Computed values

compound & case & functional & remark & result \\
\hline
bilayer of BiTeBr (Br-Bi-Te from the bottom) on BiTeBr (Te-Bi-Br from the bottom) sliding from AbC AbC to AbC BcA stacking & site letters run upward through the stack, cations lowercase and anions uppercase & rev-vdW-DF2 & not checked against measurements & lattice constant (fixed at the lone layer's) 4.279 Å \\
bilayer of MoSiGeN4 (N-Si-N-Mo-N-Ge-N from the bottom) sliding from AbBcBbA BaAcAaB to AbBcBbA CbBaBbC stacking & site letters run upward through the stack, cations lowercase and anions uppercase & r²SCAN+rVV10 & - & lattice constant (fixed at the lone layer's) 2.942 Å \\
PtSSe (S-Pt-Se from the bottom) on PtSe$_2$ bilayer sliding from AbC AbC to AbC BcA stacking & site letters run upward, cations lowercase and anions uppercase, layers constrained to equal in-plane lattice constants & DFT (LDA) & not checked against measurements & lattice constant 3.636 Å; change in the electrostatic potential step (vacuum above minus below) 102.9 mV; switchable 2D polarization (half the magnitude of the change in the vertical dipole per area) 0.456 pC/m; sliding barrier (out of AbC AbC stacking) 131.74 meV per unit cell; sliding barrier per area (out of AbC AbC stacking) 11.505 meV/Å²; sliding barrier (out of AbC BcA stacking) 3.82 meV per unit cell \\
parallel bilayer of GaSe-type AlSe on HfSe2 sliding from AbC AbbA to AbC BccB stacking & site letters run upward, cations lowercase and anions uppercase, layers constrained to equal in-plane lattice constants & rev-vdW-DF2 & not checked against measurements & lattice constant 3.745 Å; change in the electrostatic potential step (vacuum above minus below) -70.2 mV; switchable 2D polarization (half the magnitude of the change in the vertical dipole per area) 0.311 pC/m \\
PtSSe over ZrS$_2$ (Se, Pt and S planes from the bottom up) under AbC AcB-to-AbC BaC sliding & site letters run upward, cations lowercase and anions uppercase, layers constrained to equal in-plane lattice constants & r²SCAN+rVV10 & not checked against measurements & lattice constant 3.640 Å; biaxial strain of the ZrS2 layer -1.01 %; biaxial strain of the PtSSe (Se-Pt-S from the bottom) layer 0.92 %; magnitude of the electrostatic potential step across a lone PtSSe layer on this lattice 0.736 V; change in the electrostatic potential step (vacuum above minus below) -106.1 mV; switchable 2D polarization (half the magnitude of the change in the vertical dipole per area) 0.470 pC/m \\
PtSSe (Se-Pt-S from the bottom) on HfS$_2$ bilayer sliding from AbC AbC to AbC BcA stacking & site letters run upward, cations lowercase and anions uppercase, layers constrained to equal in-plane lattice constants & rev-vdW-DF2 & not checked against measurements & lattice constant 3.622 Å; change in the electrostatic potential step (vacuum above minus below) 44.6 mV; switchable 2D polarization (half the magnitude of the change in the vertical dipole per area) 0.198 pC/m \\
a bilayer of GaSe-type Ga2SSe (S-Ga-Ga-Se from the bottom) on PtSe2 sliding from AbC AccA to AbC BaaB stacking & sites lettered from the bottom, anions in capitals, strained to a common lattice & r²SCAN+rVV10 & not checked against measurements & lattice constant 3.675 Å; biaxial strain of the PtSe2 layer -0.32 %; biaxial strain of the GaSe-type Ga2SSe (S-Ga-Ga-Se from the bottom) layer 0.31 %; magnitude of the electrostatic potential step across a lone GaSe-type Ga2SSe layer on this lattice 0.214 V; change in the electrostatic potential step (vacuum above minus below) -78.2 mV; switchable 2D polarization (half the magnitude of the change in the vertical dipole per area) 0.346 pC/m \\
AbbA BccB-to-AbbA CaaC sliding transition of a parallel GaSe-type InTe bilayer & site letters run upward through the stack, cations lowercase and anions uppercase & rev-vdW-DF2 & not checked against measurements & lattice constant (fixed at the lone layer's) 4.324 Å; change in the electrostatic potential step (vacuum above minus below) 88.6 mV; switchable 2D polarization (half the magnitude of the change in the vertical dipole per area) 0.392 pC/m; 2D elastic constant C11 of one layer 43.7 N/m; 2D elastic constant C12 of one layer 11.2 N/m \\
parallel-stacked bilayer CaI$_2$ sliding from AbC AbC to AbC BcA & site letters run upward through the stack, cations lowercase and anions uppercase & DFT (LDA) & not checked against measurements & lattice constant (fixed at the lone layer's) 4.349 Å; sliding barrier (out of AbC AbC stacking) 19.99 meV per unit cell; sliding barrier per area (out of AbC AbC stacking) 1.220 meV/Å²; sliding barrier (out of AbC BcA stacking) 13.37 meV per unit cell; peak interlayer shear stress (out of AbC AbC stacking) 242 MPa \\
bilayer of PtSSe (S-Pt-Se from the bottom) on GaS sliding from AbbA BaC to AbbA CbA stacking & site letters run upward, cations lowercase and anions uppercase, layers constrained to equal in-plane lattice constants & optB86b-vdW & not checked against measurements & lattice constant 3.608 Å; change in the electrostatic potential step (vacuum above minus below) -117.8 mV; switchable 2D polarization (half the magnitude of the change in the vertical dipole per area) 0.522 pC/m \\
AP-stacked CdCl$_2$-on-GaSe bilayer upon sliding from AbbA BaC to AbbA CbA stacking & site letters run upward, cations lowercase and anions uppercase, layers constrained to equal in-plane lattice constants & rev-vdW-DF2 & not checked against measurements & lattice constant 3.798 Å; change in the electrostatic potential step (vacuum above minus below) 22.2 mV; switchable 2D polarization (half the magnitude of the change in the vertical dipole per area) 0.098 pC/m \\
6L WS$_2$ (AbA/CaC/AbA/BcB/CaC/AbA) & site letters run upward through the stack, cations lowercase and anions uppercase & DFT (LDA) & not checked against measurements & lattice constant (fixed at the lone layer's) 3.131 Å; electrostatic potential step (vacuum above minus below) -236.3 mV; out-of-plane 2D polarization (positive upward) -2.092 pC/m \\